Al4In2P5Sb [No. 156] / r2SCAN meta-GGA / cell volume per atom: 23.5 Å3/atom
Rb2Sb2SSe3 [No. 1] / DFT (PBEsol) / cell volume per atom: 34.7 Å3/atom
Fe4Pt3Mn [Pmmm] / DFT (PBEsol) / cell volume per atom: 13.1 Å3/atom
SiCl2F3I [Cmce] / r2SCAN+rVV10 / cell volume per atom: 22.0 Å3/atom
SnZrSe2S2 [No. 81], at 6 GPa / DFT (PBEsol) / cell volume per atom: 23.5 Å3/atom
Ag4Au3Sr2 [No. 69], -0.75% uniaxial strain along [001] / DFT (PBEsol) / cell volume per atom: 20.9 Å3/atom
GaIn4AsSb4 [No. 44] / DFT (PBEsol) / cell volume per atom: 32.0 Å3/atom
Fe6C3N2 [No. 166], at 2 GPa / DFT (PBEsol) / cell volume per atom: 8.8 Å3/atom